DFT (PBE) run on Na₄SiS₄ (P4̄2₁c) finished: magnetic moment = 0.00 μB/atom